Simulation summary

Compound	Case	Method	Remark	Quadrupole coupling C_Q of ¹⁷O [MHz]
a-InGaZnO4	O atom (bonded to 1 In, 1 Ga and 1 Zn at 1.89 to 2.12 Å), pristine, quenched model 1	r²SCAN with semicore states	such values missed their lab check; a learned potential made the glass	-3.05